Calculated properties

HfLaCa$_{2}$As$_{4}$ (space group P2/m, #10) | r2SCAN+rVV10 | mean atomic volume: 25.3 Å³ per atom
IrMgLaO$_{6}$ (space group P312, #149) | r²SCAN | bulk modulus B$_{0}$: 123 GPa